First-principles data

Q: What does DFT (LDA) give for a USeTe(110) slab (space group Pnma) (3.7 Å thick layer)?
A: The density of states within about 0.2 eV of the Fermi level is 3.274 states/eV per atom, the spin polarisation near the Fermi level is 100 % and the largest spin moment on one atom is 2.116 μB.

Task: estimate the DFT (r2SCAN) result for K5LiSb2 (space group R-3m).
Answer: elastic constant C44 1.78 GPa and Poisson's ratio (Hill average) 0.331

Task: estimate the hybrid DFT (HSE06) result for a neutral S-on-Mn antisite in BaLaMn2S5 (space group P4/mmm) (36-atom cell) (remark: not the ground state).
Answer: density of states within about 0.4 eV of the Fermi level 0.166 states/eV per atom, spin polarisation near the Fermi level 82.21 %, net spin moment of the cell 27 μB and largest spin moment on one atom 4.185 μB

Q: What does hybrid DFT (HSE06) give for ordered Mg<sub>0.5</sub>Cd<sub>0.5</sub>Zn<sub>2</sub>Rh<sub>4</sub>Ge (space group I4/mmm)?
A: The computed band gap is 0.00 eV.

Task: estimate the DFT (r2SCAN) result for NiScMg (space group Cmcm).
Answer: lattice constant a 3.370 Å, lattice constant b 17.62 Å, lattice constant c 3.759 Å, density 3.808 g/cm³, mean distance to the nearest neighbour 2.589 Å and shortest distance between two atoms 2.438 Å

Q: What does DFT-PBEsol give for a thin film exposing the (001) face of Ni<sub>2</sub>Nb (thickness ≈ 11 Å, indices referred to the ordered cell)?
A: The density of states within about 0.2 eV of the Fermi level is 0.677 states/eV per atom.

Q: What does HSEsol give for Cu on the Ir site in NiIr<sub>4</sub> (space group C2/m) (1-in-24 replacement)?
A: The density of states within about 0.4 eV of the Fermi level is 0.824 states/eV per atom.

Task: estimate the DFT-PBEsol result for NaAgZnSnS4 (space group I-4).
Answer: shear modulus (Hill average) 14.81 GPa, Young's modulus (Hill average) 40.55 GPa, highest zone-centre vibration of the computed cell 336.0 cm⁻¹, energy of mixing from Ag2ZnSnS4 and Na2ZnSnS4 in the I-42m structure 1.206 meV/atom, Poisson's ratio (Hill average) 0.369 and longitudinal speed of sound in a polycrystal 4.238 km/s

Task: estimate the optB88-vdW result for an AlGaCu(100) slab (space group P4/nmm) (10.2 Å thick layer) (remark: doubtful).
Answer: work function 4.75 eV

Task: estimate the DFT (r2SCAN) result for MgCdCu3Si (space group P63mc).
Answer: density 6.914 g/cm³, mean distance to the nearest neighbour 2.565 Å, lattice constant a 5.022 Å, lattice constant c 7.817 Å, mean distance from Mg to its 16 nearest neighbours 2.930 Å and mean distance from Cd to its 16 nearest neighbours 2.931 Å

Task: estimate the MACE-MPA-0 (machine-learned potential) result for a neutral Te vacancy (site 6 of 6) in Hg5ZnTe6 (space group P3m1) (48-atom cell, from the pure elements).
Answer: defect formation energy 1.23 eV

Task: estimate the DFT-PBEsol result for a CuRh<sub>4</sub>(110) slab (space group I4/m) (8.4 Å thick layer).
Answer: work function 4.90 eV

Q: What does DFT-PBEsol give for ordered Mg<sub>0.375</sub>Cd<sub>0.625</sub>Te (space group Pm)?
A: The computed widest gap near the Fermi level is 1.134 eV and the computed gap between filled and empty levels is 1.134 eV.

Q: What does SCAN+rVV10 give for a (001) film of RbTiSe2 (about 8 Å thick (on the ordered crystal's own axes), with Te for the outermost Se)?
A: The electron affinity is 4.28 eV.

Task: estimate the OFR2 result for a neutral vacant Zr site (site 1 of 4) in Zr<sub>7</sub>C<sub>3</sub>N<sub>4</sub> (space group C2/m) (supercell of 42 atoms).
Answer: density of states within about 0.4 eV of the Fermi level 0.243 states/eV per atom

Task: estimate the hybrid DFT (HSE06) result for the (100) surface of CaHfS3 (space group Pnma) (7.0 Å film).
Answer: computed smallest direct gap 2.917 eV

Q: What does hybrid DFT (HSE06) give for an ordered Mg<sub>0.5</sub>Cd<sub>0.25</sub>Zn<sub>0.25</sub>O(100) slab (space group I-42m) (7.1 Å thick layer)?
A: The electron affinity is 6.04 eV.

Task: estimate the SevenNet-0 (machine-learned potential) result for ordered LiBa<sub>0.5</sub>Sr<sub>0.5</sub>P (space group C2/m).
Answer: bulk modulus 47 GPa

Q: What does optB88-vdW give for a neutral Ag vacancy (site 2 of 3) in Sr2Ag4ZnSn3 (space group P-4m2) (30-atom cell, from the pure elements) (remark: doubtful: it includes the strain energy of another functional's geometry)?
A: The defect formation energy is 0.26 eV.

Task: estimate the MS0 result for a Co<sub>2</sub>TaTi(110) slab (space group P4/mmm) (6.0 Å thick layer).
Answer: work function 4.31 eV

Q: What does r2SCAN+D3(BJ) give for S (space group P3<sub>2</sub>21)?
A: The lattice constant a is 4.437 Å, the lattice constant c is 4.396 Å, the density is 2.131 g/cm³, the mean distance to the nearest neighbour is 2.069 Å and the mean distance from S to its 2 nearest neighbours is 2.069 Å.
In the lab, S (S8 molecular solid, Fddd) shows a density of 2.07 g/cm³ (298 K).

Task: estimate the rev-vdW-DF2 result for Ca2Pd4InSb3 (space group P-4m2).
Answer: density of states within about 0.4 eV of the Fermi level 0.499 states/eV per atom

Task: estimate the HISS result for a GaFeCsF<sub>6</sub>(11-20) slab (space group P312) (8.1 Å thick layer).
Answer: largest spin moment on one atom 3.628 μB

Q: What does DFT (r2SCAN) give for a V<sub>2</sub>O<sub>3</sub>(100) slab (space group C2/m) (14.9 Å thick layer)?
A: The work function is 4.90 eV.
Measurements on V2O3 (R-3c) find a work function of 4.9 eV (average for clean surface).